| formula | case | functional | remark | net spin on the atom (in its Voronoi cell) [electrons] |
|---|---|---|---|---|
| ferroelectric orthorhombic HfO2 | carbon substituting for oxygen adjacent to scandium substituting for hafnium, charge 0, spin 1/2, on the O site with 3 Hf at a mean 2.10 Å, about C1 symmetry, nucleus: Hf with 6 O at 2.09 to 2.36 Å and 1 C at 2.21 Å, 2.21 Å from the atom with the most spin | r2SCAN on HSE06 geometries | this charge is never the stable one; the electron may be partly the host's own | 0.045 |